1. spinel LiTi2O4 [Fd-3m]: DFT (r2SCAN) ħω_p (minimum over directions) 2.22 eV, free-carrier plasma frequency along the direction where it is highest 2.22 eV, ħω_p,a 2.22 eV, plasma frequency along the b axis 2.22 eV, Drude plasma frequency for E ∥ c 2.22 eV, root-mean-square Fermi speed ⟨v_F²⟩^(1/2) 2.66 10⁵ m/s
2. yttrium copper gallium silicide (YCuGaSi) [Cmcm]: DFT (r2SCAN) ħω_p (minimum over directions) 3.61 eV, free-carrier plasma frequency along the direction where it is highest 4.77 eV, ħω_p,a 4.77 eV, plasma frequency along the b axis 3.61 eV, Drude plasma frequency for E ∥ c 4.73 eV, root-mean-square Fermi speed ⟨v_F²⟩^(1/2) 7.26 10⁵ m/s
3. calcium lutetium zinc nitride (Ca2Lu3Zn2N5) [I4/mmm]: DFT (r2SCAN) ħω_p (minimum over directions) 1.22 eV, free-carrier plasma frequency along the direction where it is highest 3.79 eV, ħω_p,a 3.79 eV, plasma frequency along the b axis 3.79 eV, Drude plasma frequency for E ∥ c 1.22 eV, root-mean-square Fermi speed ⟨v_F²⟩^(1/2) 4.49 10⁵ m/s
4. iron cobalt silicide (FeCo2Si6) [P-3m1]: DFT (r2SCAN) ħω_p (minimum over directions) 4.26 eV, free-carrier plasma frequency along the direction where it is highest 4.78 eV, ħω_p,a 4.78 eV, plasma frequency along the b axis 4.78 eV, Drude plasma frequency for E ∥ c 4.26 eV, root-mean-square Fermi speed ⟨v_F²⟩^(1/2) 4.75 10⁵ m/s
5. Cs-Au-Ga compound CsAu4Ga4 [I4/m]: DFT (r2SCAN) ħω_p (minimum over directions) 3.22 eV, free-carrier plasma frequency along the direction where it is highest 4.11 eV, root-mean-square Fermi speed ⟨v_F²⟩^(1/2) 7.40 10⁵ m/s, resistivity–MFP product 30.8 10⁻¹⁶ Ω m², ρλ along the best axis 25.4 10⁻¹⁶ Ω m², resistivity scaling figure of merit ρ0 × λ (worst axis) 34.5 10⁻¹⁶ Ω m²
6. Ba4PbBi2SnO12 [R-3]: DFT (r2SCAN) ħω_p (minimum over directions) 2.57 eV, free-carrier plasma frequency along the direction where it is highest 2.98 eV, ħω_p,a 2.98 eV, plasma frequency along the b axis 2.98 eV, Drude plasma frequency for E ∥ c 2.57 eV, root-mean-square Fermi speed ⟨v_F²⟩^(1/2) 6.90 10⁵ m/s
7. Ba-Pt-Bi compound BaPtBi [P-6m2]: r2SCAN+rVV10 ħω_p (minimum over directions) 2.33 eV, free-carrier plasma frequency along the direction where it is highest 4.58 eV, ħω_p,a 4.58 eV, plasma frequency along the b axis 4.58 eV, Drude plasma frequency for E ∥ c 2.33 eV, root-mean-square Fermi speed ⟨v_F²⟩^(1/2) 5.37 10⁵ m/s
8. V-Ru-Rh-Ir compound VRu2Rh8Ir [P4/mmm]: DFT (r2SCAN) ħω_p (minimum over directions) 4.77 eV, free-carrier plasma frequency along the direction where it is highest 6.56 eV, ħω_p,a 6.56 eV, plasma frequency along the b axis 6.56 eV, Drude plasma frequency for E ∥ c 4.77 eV, root-mean-square Fermi speed ⟨v_F²⟩^(1/2) 4.62 10⁵ m/s
9. Mg-Hg compound Mg2Hg [P4/nmm]: DFT (r2SCAN) ħω_p (minimum over directions) 6.62 eV, free-carrier plasma frequency along the direction where it is highest 7.66 eV, ħω_p,a 7.66 eV, plasma frequency along the b axis 7.66 eV, Drude plasma frequency for E ∥ c 6.62 eV, root-mean-square Fermi speed ⟨v_F²⟩^(1/2) 10.91 10⁵ m/s
10. La-Rh compound La5Rh3 [I-4]: DFT (r2SCAN) ħω_p (minimum over directions) 0.75 eV, free-carrier plasma frequency along the direction where it is highest 0.93 eV, ħω_p,a 0.93 eV, plasma frequency along the b axis 0.93 eV, Drude plasma frequency for E ∥ c 0.75 eV, Fermi velocity vF 1.08 10⁵ m/s